| Compound | System | Method | Remark | Result |
|---|---|---|---|---|
| tetragonal Si3Ge(112) [diamond structure (110)] contacted by cubic LaZn(110) | - | r2SCAN+rVV10 with HSE06 band edges | this method failed a lab check: a barrier's change between two metals on one substrate | barrier height Φ_Bn 0.33 eV; barrier height Φ_Bp 0.50 eV |
| interface between OsB2 and Ge(110) | - | r2SCAN with HSE06 band edges | this method failed its lab check | barrier height Φ_Bn 0.55 eV; barrier height Φ_Bp 0.10 eV |
| Nb3Pt on BP(001) | - | r2SCAN with HSE06 band edges | this method failed its lab check | barrier height Φ_Bn 0.87 eV; barrier height Φ_Bp 1.08 eV |
| interface between LaPt2 and GaN(000-1) | - | r2SCAN with HSE06 band edges | this method failed its lab check | barrier height Φ_Bn 2.14 eV; barrier height Φ_Bp 1.01 eV |
| Pm-3m TmAu(110) on Pnma LaLuO3(001) | - | r2SCAN+rVV10 with HSE06 band edges | this method failed a lab check: a barrier's change between two metals on one substrate; 4f levels left out | barrier height Φ_Bn 2.41 eV; barrier height Φ_Bp 4.15 eV |
| tetragonal Ba2ZrO4(001) contacted by hexagonal Ru(10-10) | - | r2SCAN+rVV10 with HSE06 band edges | this method failed a lab check: a barrier's change between two metals on one substrate | barrier height Φ_Bn 1.11 eV; barrier height Φ_Bp 3.50 eV |
| interface between La and InAs(110) | - | r2SCAN with HSE06 band edges | this method failed a lab check: a barrier's change between two contacts on one III–V crystal; this method failed a lab check: a barrier's change between two nitrides or other such compounds on Si or Ge | barrier height Φ_Bn -0.62 eV; barrier height Φ_Bp 0.87 eV |
| Nb(110)/1L-α-In2Se3 (tetrahedral In down) junction | - | r2SCAN+rVV10 with HSE06 band edges | the sheet didn't stay whole; this method failed a lab check: a barrier's change between two contacts, against spectra | barrier height Φ_Bn 0.267 eV; barrier height Φ_Bp 1.27 eV |
| interface between PdSn and CdTe(110) | - | r2SCAN with HSE06 band edges | this method failed its lab check | barrier height Φ_Bn 0.42 eV; barrier height Φ_Bp 0.83 eV |
| ErSi on InAlP2(110) | - | r2SCAN with HSE06 band edges | this method failed a lab check: a barrier's change between two contacts on one III–V crystal; this method failed a lab check: a barrier's change between two nitrides or other such compounds on Si or Ge; 4f levels left out | barrier height Φ_Bn 0.92 eV; barrier height Φ_Bp 1.32 eV |
| interface between FeB4 and Si(001) | - | r2SCAN with HSE06 band edges | this method failed its lab check | barrier height Φ_Bn 0.37 eV; barrier height Φ_Bp 0.75 eV |
| rhombohedral KPrTe2(10-14) contacted by hexagonal V2AlC(0001) | - | r2SCAN+rVV10 with HSE06 band edges | this method failed a lab check: a barrier's change between two metals on one substrate; 4f levels left out | barrier height Φ_Bn 0.18 eV; barrier height Φ_Bp 1.42 eV |
| Bi(0001) coating on Y2Si2O7(110) (thortveitite type) | - | r2SCAN+rVV10 with HSE06 band edges | - | barrier height Φ_Bn 3.11 eV |
| rhombohedral CuCrO2(1-102) contacted by cubic PdAs2(100) | - | r2SCAN+rVV10 with HSE06 band edges | this method failed a lab check: a barrier's change between two metals on one substrate | barrier height Φ_Bn 2.09 eV; barrier height Φ_Bp 1.17 eV |
| Ge(001)/TiGe2(010) heterointerface with Si atoms occupying Ge sites | 1.24 x 10^14 cm^-2 | r²SCAN | the Fermi level reaches a band edge; an idealized interface; this method failed its lab check | n-type Schottky barrier Φ_Bn 0.32 eV; barrier height for hole injection from the contact 0.03 eV |
| cubic GaP(110) contacted by orthorhombic PtSi(100) | - | r2SCAN+rVV10 with HSE06 band edges | this method failed a lab check: a barrier's change between two metals on one substrate | barrier height Φ_Bn 1.24 eV; barrier height Φ_Bp 0.97 eV |